Simulation summary

Compound  Case  Method  Remark  Assigned motion's contribution to the vibrational band [%]
OH-terminated amorphous SiO2 (4.1 OH nm⁻²)  band of the scissor of CH2 bonded to C and N (mixed with the antisymmetric deformation of CH3 bonded to C; the lower in wavenumber of 2 such; one mode per cell) at the reacting site before the step O-H* + O-Hf(NEtMe)3* → (O)2Hf(NEtMe)2* + HNEtMe (earlier: Hf(NEtMe)4 binds at O-H and loses NEtMe as HNEtMe), 1.5 nm² cell  r2SCAN+rVV10  one small patch, and a learned potential made the glass  60